With mTASK, we obtain for Sc2InAlN4 (R3m) a CBM effective mass of 0.50 m₀. With r²SCAN+D3(BJ), we obtain for TeAsCl (P63mc) (under uniaxial strain of +2.4% in the [1-100] direction) a lowest optical phonon frequency at Γ (imaginary shown as negative) of 24.27 cm^-1. With SevenNet-l3i5 (machine-learned potential), we obtain for ScCuSnS3 (P21/m) (on the lattice of YCuSnS3) (remark: without LO-TO splitting) a maximum zone-center phonon frequency (no LO-TO splitting) of 273 cm^-1. With DFT (r2SCAN), we obtain for Hf3TiC4 (Pmmm) a volume per atom of 12 Å³ per atom. Calculations on scheelite YNbO4 (under uniaxial strain of -0.75% in the [001] direction) with r²SCAN+D3(BJ) yield an E(ε) − E(0) of 0.434 meV per atom and a stress along the uniaxial loading direction (positive for tension) of -1.526 GPa. Calculations on CoPt3O6 (Cmmm) with DFT-PBEsol (remark: not the ground state; without LO-TO splitting) yield a maximum zone-center phonon frequency (no LO-TO splitting) of 726 cm^-1. With HSE12, we obtain for RuCoAl (Cmcm) (+0.8% biaxial strain parallel to (001)) a volume per atom of 13 Å³ per atom. Calculations on TaNbSn (I4mm) with rVV10 yield a volume per atom of 20 Å³ per atom.